Simulation summary

Formula	Symmetry	System	Functional	Remark	Result
amorphous SiO2 film surface with an areal OH density of 4.1/nm²	-	reaction [C4H9O3P]H* + Hf(NMe2)4 → [C4H9O3P]Hf(NMe2)3* + HNMe2 (Hf(NMe2)4 = tetrakis(dimethylamido)hafnium) at a full inhibitor layer of butylphosphonic acid (bound by BuPO3H2 + OH* → PC4H10O3* + H2O; 3.4 per nm²), in-plane cell area 1.45 nm², pressure of the gas 10 Pa	transition-state theory on rev-vdW-DF2//r2SCAN+rVV10	not checked against measurements; a chelated product may be lower; from a constrained structure, not a true saddle; one patch of a glass that a learned potential made; the slab has a lower form; the top may be a constrained point on the way into the layer; with estimated vibrations	log10 of the reverse rate constant in s⁻¹ (250 °C) -4.2
CH3C(C)NCCHN(a) → CH3C(C)NC(a) + HCN(a), CoAl(110), Al/Co termination	-	-	harmonic transition-state theory on RPBE//rev-vdW-DF2	the program warned about an electronic state	log10 of the backward rate constant in s⁻¹ (300 °C, per site at unit coverages) -2.1
SiMe3(OH) adsorbed on bare cubic TaN(100), distorted	-	coverage 0.65 per nm², reacted: split into SiC3H9 (on N) and OH (on Ta), 1 Si-O bond opened	r2SCAN+rVV10	this method missed its lab check; the thin slab distorts; the surface is metastable, as it has a lower form; other products may be lower	reactive adsorption energy from the gas (negative if exothermic) -1.63 eV
low-density non-crystalline InGaZnO4 (mass density 4.75 g/cm³)	-	O atom (of a hydroxyl; neighbours Zn at 1.90 Å (which has 4 O), In at 2.15 Å (5 O); H at 0.989 Å; 0.99 Å from the defect) at interstitial H (charge -1; as a hydroxyl; nearest metals Zn at 2.6 Å, In at 2.8 Å, In at 2.8 Å, Zn at 2.9 Å and Zn at 3.1 Å)	HSE06 on r2SCAN geometries	such values missed their lab check; a learned potential made the glass; it may ionize in a larger cell; metals trap two of the electrons, and in HSE06 such forms are almost never as stable as charge +1; the sign means little, as η is near 1	quadrupole coupling C_Q of ¹⁷O 5.47 MHz; field-gradient asymmetry η 0.91
[Ni(C2O4)(OH)(H2O)3]- (solvent: water)	-	octahedral, triplet, ligand bound by 2 carboxyl O; ligand, in any protonation state: oxalate	ωB97M-V/SMD//B3LYP-D4 with 12 explicit outer waters	-	total intrinsic atomic orbital charge on the outer waters -0.31 e
amorphous InGaZnO_x (In/Ga/Zn molar ratio 3/1/1)	-	O atom (neighbours Ga at 1.95 Å (which has 5 O), In at 2.12 Å (6 O), In at 2.18 Å (6 O), In at 2.18 Å (6 O)), pristine structure from quench run 3, 1 eV line broadening, absolute energy scale set by the measured peak of ZnO	LAK with a full core hole on r2SCAN geometries	not checked against measurements; a learned potential made the glass	peak cross-section of the O K-edge absorption (1st of 2 peaks) 1.22 Mb; peak cross-section of the O K-edge absorption (2nd of 2 peaks) 0.95 Mb
OH adsorbed on bare Co(0001)	-	coverage 1.19 per nm², intact	vdW-DF2	-	shortest bond from adsorbate O to surface Co 2.05 Å
freestanding Hf0.5Zr0.5O2 membrane with (011) faces and 8 cation layers, derived from the polar oIII polymorph (Pca2_1)	-	spontaneous polarization along c, Hf and Zr on alternating atomic planes, positive surface decorated with F⁻ and negative surface with H⁺, each at 1 per 37 Å²	r2SCAN+rVV10	not checked against measurements; rough, as the bare film leaves this phase	energy change from the bare film (per pair of charges put on the faces, taking up HF, negative if favorable) -1.920 eV
one manganese atom adsorbed on the bare (0001) face of β-phase Si3N4	-	-	transition-state theory on PBEsol with r2SCAN+rVV10's prefactor	the same calculation in r2SCAN+rVV10 missed its lab check on barriers; the surface is metastable, as it has a lower form	rate per path of hopping in the easiest direction (25 °C) 1e-15 s⁻¹; rate per path of hopping in the easiest direction (100 °C) 3.5e-10 s⁻¹; rate per path of hopping in the easiest direction (250 °C) 0.00068 s⁻¹; rate per path of hopping in the easiest direction (400 °C) 2.1 s⁻¹
zinc-blende SiGe	-	(V(Si)–V(Ge)) defect complex, an ordered alloy, charge -3, spin 1/2, about C1 symmetry, nucleus: Si with 3 Ge at 2.41 to 2.51 Å, 5.55 Å from the atom with the most spin	HSE	sensitive to the k-mesh	net spin on the atom (in its Voronoi cell) -0.026 electrons; net s spin on the atom (in its PAW sphere) -0.006 electrons; net p spin on the atom (in its PAW sphere) -0.007 electrons; net d spin on the atom (in its PAW sphere) 0.001 electrons
short-circuited ZrB2/wz-Al0.75Sc0.25N/ZrB2 heterostructure (Zr-terminated electrodes, all layers (0001)-oriented)	-	monodomain layer 8 cation planes thick, lower-fraction cation ordered into zigzag chains, abrupt junctions, ZrB2 (AlB2 prototype) strained to be commensurate with the layer	LDA on r2SCAN+rVV10 geometries	not checked against measurements; carriers spilled into the film in r2SCAN+rVV10, so barriers and fields reflect a pinned band edge, not the interface	out-of-plane electric field in the film (negative if it opposes the polarization) 9.8 MV/cm
amorphous In-Ga-Zn oxide (In:Ga:Zn = 2:2:1)	-	Zn atom (neighbours O at 1.88, 1.94, 2.01 and 2.03 Å; nearest metal In at 2.92 Å; 2.66 Å from the defect) at interstitial H (charge +1; as a hydroxyl; nearest metals Ga at 2.3 Å, Ga at 2.4 Å, Ga at 2.6 Å, Zn at 2.7 Å and In at 2.7 Å)	r²SCAN	not checked against measurements; a learned potential made the glass; without the cell's charged background, about 0.2 eV higher per unit of positive charge; with the core hole its sign may differ	initial-state Zn 1s binding-energy shift (relative to its element's mean in the defect-free film) -0.20 eV; initial-state Zn 1s binding-energy shift (relative to the same atom without the defect) 0.26 eV
perovskite KNbO3	-	(001) film at +1% biaxial strain, space group Amm2, pseudocubic axes a ≤ b, single domain at 0 K and fixed strain	r2SCAN+rVV10 with PBEsol's Born charges and ε∞	this method missed its lab check; functionals disagree over twofold along one direction; the cell is polar, so this may be a frozen ferroelectric's response	lowest principal static permittivity 19.8; middle principal static permittivity 30.0; highest principal static permittivity 449
monoclinic hafnium(IV) oxide	P21/c	interstitial Ag (Ag(i)) diffusion, path: the lowest for long-range travel within one plane, charge +2	GGA-PBEsol	a rival form or path lies close; the supercell may bias an open shell's anisotropy; not checked against measurements	slope of the migration barrier with tensile biaxial strain in the (001) plane -186 meV/%; slope of the migration barrier with tensile strain under uniaxial stress along [100] -13 meV/%
the gas-phase ligand exchange CuCl + SiH2Cl2 → CuH + SiHCl3	-	-	transition-state theory with Eckart tunneling on PBE0-D3(BJ)//ωB97X-D3(BJ)	not checked against measurements	log10 of the rate constant in cm³ molecule⁻¹ s⁻¹ (100 °C, high-pressure limit) -15.7; log10 of the rate constant in cm³ molecule⁻¹ s⁻¹ (200 °C, high-pressure limit) -15.2; log10 of the rate constant in cm³ molecule⁻¹ s⁻¹ (300 °C, high-pressure limit) -14.8; log10 of the rate constant in cm³ molecule⁻¹ s⁻¹ (400 °C, high-pressure limit) -14.5
gaseous InCl2(OH)	-	name: dichloro(hydroxo)indium	ωB97M-V without VV10//ωB97X-D3(BJ)	not checked against measurements	mean static electronic polarizability 9.87 Å³
adsorbed CO on rutile TiO2(110) after fluorination to 5.2 terminal plus 5.2 bridging F per nm²	-	adsorbed without dissociation, 0.87/nm²	RPBE-D3//r2SCAN+rVV10	not checked against measurements; depends on the slab's thickness; the surface is metastable, as it has a lower form	adsorption energy (negative if bound) -0.13 eV
a-InGaO (In:Ga = 1:1)	-	O atom (neighbours Ga at 1.86 Å (which has 5 O), In at 2.10 Å (5 O), In at 2.17 Å (6 O), Ga at 2.31 Å (5 O)), pristine, quenched model 2	r2SCAN ΔSCF	not checked against measurements; a learned potential made the glass	core-level O 1s binding-energy shift (relative to its element's mean in the defect-free film) 0.05 eV
the gas-phase dissociation RuH2(CO)4 → RuH2(CO)3 + CO	-	-	PBE0-D3(BJ)//ωB97X-D3(BJ)	not checked against measurements	bond dissociation energy at 0 K 1.66 eV
rutile-type TiO2 with 1 substitutional Mg on the Ti sublattice and 1 vacancy on the O sublattice per 8-formula-unit cell	-	most energetically favorable configuration examined, (001) film with 0% biaxial misfit strain, symmetry Cm, ideal rutile parent-cell axes a ≤ b, constant-strain monodomain response at 0 K	r2SCAN+rVV10 with PBEsol's Born charges and ε∞	this method missed its lab check; undoped rutile TiO2 comes out much too soft	mean static permittivity 78.7; static permittivity normal to the film 98.3; static permittivity along a 68.9; static permittivity along b 68.9; static permittivity along c 98.3
gaseous tBuNH2⁺	-	doublet, cation of: tert-butylamine	ωB97X-D3(BJ)	-	Hirshfeld spin population on the C atom that bears no H 0.07; Hirshfeld spin population on the NH2 group 0.72
diamond cubic elemental silicon	-	vacancy-mediated B diffusion on the Si sublattice, path: the lowest for long-range travel, charge 0	GGA-PBEsol	a rival form or path lies close; the same calculation in r2SCAN missed its lab check	lowest principal value of the saddle's elastic dipole less the ground state's orientation average (positive if it expands the crystal) -16.4 eV; middle principal value of the saddle's elastic dipole less the ground state's orientation average (positive if it expands the crystal) -8.6 eV; highest principal value of the saddle's elastic dipole less the ground state's orientation average (positive if it expands the crystal) 2.0 eV
interstitial C near the interface of SiO2 on 4H-SiC(11-20)	-	6.4 Å into the 4H-SiC from interface 1, bonded to 1 C + 2 Si at charge +2, bonded to 1 C + 3 Si at charge -2	HSE	one site in one model; this method missed its lab check	isotropic C-13 hyperfine coupling of the atom with the most spin (charge state 0) 19.1 MHz
F⁻-induced scission of the Si-Cl bond of the halogen-etched Si model cluster Si(SiH3)3-Cl in water	-	1 further explicit water, etchant at 1 mol/L, associative path	DLPNO-CCSD(T)/CBS//B3LYP-D4 plus ωB97M-V/SMD solvation	this method missed its lab check; no saddle was found, so a constrained structure stands in for it; with so few waters the separated reactants lie too high, so the etchant seems too reactive	Gibbs energy of the first transition state relative to the separated reactants (Si-F forms, 25 °C) 29.4 kJ/mol; Gibbs energy of the second transition state relative to the separated reactants (Si-Cl breaks, 25 °C) -25.0 kJ/mol
the reaction cyclo[CH(SiH3)CHCHCHCH]* → cyclo[CH(SiH2)CHCHCHCH]* + H* on Si-terminated C49-TiSi2(021) (axes a < c < b)	-	-	rev-vdW-DF2	this method missed its lab check	activation barrier from the adsorbed reactant 0.40 eV; energy of the transition state relative to the gas-phase reactant -1.34 eV
H_i in a-Ga-Zn-O (Ga:Zn = 1:1)	-	charge: -1, species: hydroxyl, metal neighbors of O: Zn 2.01 Å, Ga 2.03 Å, Zn 2.07 Å, H to next O: 1.55 Å	r²SCAN	a learned potential made the glass; this method's wavenumbers just missed their lab check	harmonic O-H stretch wavenumber 2744 cm-1; O-H bond length 1.015 Å; Bader charge of H 0.63 e
gas-phase ion-pair formation e⁻ + CoCp(N2) → CoCp⁻ + N2⁺ + e⁻	-	-	B2GP-PLYP-D3(BJ)//ωB97X-D3(BJ)	not checked against measurements; a structure keeps a stray imaginary mode	thermochemical threshold energy at 0 K 15.98 eV
MoF6(g) + 3 HCOOH(g) → Mo(s) + 3 CO2(g) + 6 HF(g)	-	-	r2SCAN+rVV10//rev-vdW-DF2	this method missed its lab check, putting depositions too far uphill	electronic reaction energy 1.75 eV; reaction free energy with each gas at 1 bar (200 °C) -1.59 eV; reaction free energy with each gas at 1 bar (300 °C) -2.24 eV; reaction free energy with each gas at 1 bar (400 °C) -2.90 eV
the reaction SiH3I* → SiH3* + I* on Si-terminated NbSi2(10-12)	-	-	harmonic transition-state theory on optB88-vdW//rev-vdW-DF2	the same calculation in rev-vdW-DF2 missed its lab check on barriers; it probably has a faster way to split	log10 of the forward rate constant in s⁻¹ (200 °C) 10.2; log10 of the forward rate constant in s⁻¹ (300 °C) 10.6; log10 of the forward rate constant in s⁻¹ (400 °C) 10.8; log10 of the backward rate constant in s⁻¹ (300 °C, per site at unit coverages) -0.1; log10 of the reaction probability per collision from the gas (300 °C) -0.8
additional Na atom in carbon-doped oxide (SiCOH) with one methyl per Si atom	-	q = 0, mean over supercells	r2SCAN+rVV10 on r2SCAN geometries	not checked against measurements; the glass is a bond-switching model; charge or spin leaves the guest in some cells	barrier to migrate 10 Å from its lowest site 0.56 eV
CH3O* on Ir(111)	-	-	rev-vdW-DF2	-	net Bader charge on the adsorbate -0.39 e; work function change on adsorption (one adsorbate per 1.03 nm²) -0.73 eV; highest harmonic wavenumber of the adsorbate 3027 cm-1
isolated S⁰–Ar⁰ atom pair	-	zero of energy at infinitely separated atoms, lowest electronic state obtained	scalar-relativistic LDA	not checked against measurements	interaction energy (2.8 Å apart) -0.054 eV; interaction energy (3 Å apart) -0.083 eV; interaction energy (3.25 Å apart) -0.077 eV